Simulation summary

We ran MACE-MPA-0 (machine-learned potential) on Ca2ZrTiO6 (space group Pmm2) and found that its formation energy is -3.27 eV per atom.
We ran LDA on GaAl<sub>3</sub>N<sub>4</sub> (space group Pmm2) (remark: doubtful: it includes the strain energy of another functional's geometry) and found that its formation energy is -1.58 eV per atom.
When Ac<sub>3</sub>In (space group P6<sub>3</sub>/mmc) is calculated with r2SCAN, the formation energy is -0.26 eV per atom.
When Fe5Co3Ni2 (space group Cmmm) is calculated with SevenNet-l3i5 (machine-learned potential), the formation energy is -0.09 eV per atom.
We ran PBE on Ti<sub>10</sub>Ge<sub>5</sub>Si (space group Amm2) (remark: doubtful: it includes the strain energy of another functional's geometry) and found that its formation energy is -0.70 eV per atom.
When SrMgO<sub>2</sub> (space group Pnma) is calculated with PBE+D4 (remark: doubtful: it includes the strain energy of another functional's geometry), the formation energy is -2.74 eV per atom.
When half-Heusler TaFeSb is calculated with r2SCAN, the formation energy is -0.19 eV per atom.
We ran r2SCAN on AgFeMnO<sub>4</sub> (space group Imma) (remark: not the ground state; doubtful: it includes the strain energy of another functional's geometry) and found that its formation energy is -1.42 eV per atom.
When Ga4Sb3Bi (space group Cc) is calculated with PBEsol, the formation energy is -0.08 eV per atom.
We ran PBE+U on Fe<sub>5</sub>CdO<sub>8</sub> (space group I-4m2) and found that its formation energy is -1.64 eV per atom.
We ran LDA on CuPb<sub>4</sub>Se<sub>4</sub>S<sub>4</sub> (space group R3m) (remark: doubtful: it includes the strain energy of another functional's geometry) and found that its formation energy is -0.08 eV per atom.
When NbZrO<sub>4</sub> (space group P-4m2) is calculated with PBE, the formation energy is -2.87 eV per atom.